C14H8N2O4 (#7) | r2SCAN+rVV10 | B0: 13 GPa